When Cs2NaScCl6 (space group P4/mmm) (P4/mmm order with 67% unlike pairs) is calculated with HSE06, the ΔE vs. Fm-3m order is 36.73 meV atom⁻¹.